Simulation summary

parallel bilayer of Bi2Se3 with its upper layer shifted 5/6 of the cell's long diagonal from AbCaB BcAbC stacking, sites lettered from the bottom, anions in capitals, AbCaB CaBcA is at 1/3 by r²SCAN+rVV10 (remark: not checked against measurements) -> energy relative to AbCaB CaBcA stacking 78.63 meV per unit cell, interlayer spacing between the facing atomic planes 3.396 Å
a parallel bilayer of Bi2SeTe2 in AbCaB BcAbC stacking, sites lettered from the bottom, anions in capitals by r²SCAN+rVV10 (remark: not checked against measurements) -> energy relative to AbCaB CaBcA stacking 118.08 meV per unit cell, interlayer spacing between the facing atomic planes 4.013 Å